Formula; System; Theory; Remark; Result
cleavage of the W–O bond by HF in water for the WO2(OH)-OWO2OH cluster model of WO3; with 1 additional explicit H₂O, etchant 1 mol/L, path beginning with the incoming ligand binding to the metal; ωB97M-V/SMD//B3LYP-D4; "this method missed its lab check; the vibrations don't confirm a saddle; includes the metal's uptake of water; the metal may hold too few waters; forms with a further bridge, which can be much lower, were left out"; Gibbs energy at 25 °C of the second transition state, where the tungsten–oxygen bond breaks, referenced to infinitely separated reactants 12.1 kJ/mol
aqueous Zr–N bond cleavage by HF and H3O⁺ in the ZrF3-NHZr(OH)3 cluster model of an oxidized zirconium nitride surface; with 3 extra waters treated explicitly, 1 mol L⁻¹ preassembled etchant, metal first coordinates the incoming group; ωB97M-V/C-PCM//B3LYP-D4; "this method missed its lab check; includes the metal's uptake of water; the metal may hold too few waters; forms with a further bridge, which can be much lower, were left out"; "Gibbs energy at 25 °C of the second transition state, where the zirconium–nitrogen bond breaks, referenced to infinitely separated reactants -239.6 kJ/mol; Gibbs free energy of the product complex relative to the separated reactants at 25 °C -360.4 kJ/mol"
aqueous Ga-N scission with the HF/H3O⁺ pair as the etchant (Ga(OH)2(H2O)-NHGa(OH)2(H2O) cluster for GaN); with 3 extra waters treated explicitly, 1 mol L⁻¹ preassembled etchant, metal first coordinates the incoming group; ωB97M-V/SMD//B3LYP-D4; "this method missed its lab check; no saddle was found, so a constrained structure stands in for it; includes the metal's uptake of water; the metal may hold too few waters; forms with a further bridge, which can be much lower, were left out"; Gibbs energy at 25 °C of the second transition state, where the gallium–nitrogen bond breaks, referenced to infinitely separated reactants -6.9 kJ/mol
breaking of the Hf-O bond in a cluster model of HfO2, Hf(OH)F2-OHf(OH)3, by aqueous H2O2 along a pathway that preserves the latter's O-O bond; 3 additional explicit waters, etchant concentration 1 mol/L, via initial coordination of the entering group to the metal; ωB97M-V/C-PCM//B3LYP-D4; "this method missed its lab check; in ωB97M-V/SMD it lies below a neighboring minimum, so is no barrier from that side; includes the metal's uptake of water; the metal may hold too few waters; forms with a further bridge, which can be much lower, were left out"; free energy of the hydrogen-transfer transition state TS2 with respect to the isolated reactants at 25 °C -159.8 kJ/mol
Si-Si bond cleavage in Si(SiH3)F2-SiH3 (a cluster model of silicon) by OH⁻ in aqueous solution; 1 M etchant, 6 more waters treated explicitly, associative channel; PBE0-D3(BJ)/SMD//B3LYP-D4; "this method missed its lab check; the vibrations don't confirm a saddle"; ΔG(separated reactants → TS2) for Si–Si bond cleavage at 25 °C -9.3 kJ/mol
cleavage of the Si–C bond in SiF3-CH3, a molecular model of low-k organosilicate glass, by the F⁻ ion in water; 1 M etchant, 6 more waters treated explicitly, associative channel; r2SCAN-D4/SMD//B3LYP-D4; "this method missed its lab check; in ωB97M-V/SMD it lies below a neighboring minimum, so is no barrier from that side; the vibrations don't confirm a saddle"; ΔG_TS2 relative to the free reactants (Si-O bond forming, T = 25 °C) 10.5 kJ/mol
the aqueous oxidation of the Ge-Si bond of Ge(OH)2-Si on an edge of a ten-atom cage cut from silicon and capped with H, as on a (100) face, with Si elsewhere (a cluster model of SiGe) by H2O2; 3 further explicit waters, etchant at 1 mol/L, multistep oxidation; ωB97M-V/C-PCM//B3LYP-D4; "this method missed its lab check; in ωB97M-V/SMD it lies below a neighboring minimum, so is no barrier from that side"; ΔG‡ of the second TS (Ge–Si scission with H transfer, 25 °C) measured from the separated reactants 50.4 kJ/mol